Computed values

We ran r²SCAN on Au4Y3La2 (P21/c, no. 14) and found that its N(E_F) is 1.01 per eV per atom.
When titanium sesquisulfide (Ti2S3) (R-3, no. 148) is calculated with r²SCAN, the N(E_F) is 0.58 per eV per atom.
When GaAuNb3 (P213, no. 198) is calculated with r²SCAN, the N(E_F) is 0.40 per eV per atom.
We ran r²SCAN on Y2Ag3ZnAl4 (P-4m2) and found that its N(E_F) is 0.40 per eV per atom.
We ran r²SCAN on Pd3NiTi3As4 (Pm, no. 6) and found that its N(E_F) is 0.22 per eV per atom.
When Mn4As6S3 (R3m, no. 160) is calculated with r²SCAN, the N(E_F) is 0.29 per eV per atom.
When AlPdBa (P213, no. 198) is calculated with r²SCAN, the N(E_F) is 0.64 per eV per atom.
When AlPd2Ba (R-3m, no. 166) is calculated with r²SCAN, the N(E_F) is 0.48 per eV per atom.